Simulation summary

Within transition-state theory on r2SCAN+rVV10 (no better than guessing on published processes), the initial uptake of bis(ethylcyclopentadienyl)ruthenium after the inhibitor aniline (100 Pa; a full layer wherever it stays) on clean Ru(0001) slab versus a β-Si3N4(0001) slab with mixed termination (6.0 OH + 6.0 NH per nm²) (at 10 Pa precursor) (remark: this method missed its lab check on sticking probabilities; first steps on ideal surfaces, not a film's selectivity; the slab has a lower form; this approach missed its lab check on selectivity; uptake on Ru(0001) may be too high) is found to have a log10 of the uptake rate ratio, Ru(0001) versus hydroxyl-terminated Si3N4, 150 °C of 23.1, a log10 of the uptake rate ratio, Ru(0001) versus hydroxyl-terminated Si3N4, 250 °C of 18.5 and a log10 of the uptake rate ratio, Ru(0001) versus hydroxyl-terminated Si3N4, 350 °C of 15.3.